- Na2SO4 (Pnma): r2SCAN + spin-orbit coupling hole-band spin splitting 0.00 meV, spin-splitting coefficient α_VB 0.00 eV Å, spin splitting Δ_CB 0.00 meV, spin-splitting strength α in the conduction band 0.00 eV Å
- tetragonal Al4MnCr (P4/mmm): r2SCAN meta-GGA unscreened Drude ħω_p 4.17 eV, lowest bare plasma energy over all polarisations 1.75 eV, lowest plasmon energy ħω_pl 18.03 eV, fraction of incident sunlight absorbed by an opaque specimen 47 %, light transmittance τ_v of a 10 nm layer 22 %, hyperbolic window width 0.24 eV
- tetragonal HfSiS (P4/nmm): r2SCAN meta-GGA g(E_F) 0.12 per eV per atom
- monoclinic TlNdSe2O8 (C2/m): r2SCAN meta-GGA electron effective mass along b 0.57 mₑ, conduction-band effective mass at 21° from [10−1] 0.86 mₑ, effective mass of electrons at an angle of 22° to the normal of the ab plane 1.6 mₑ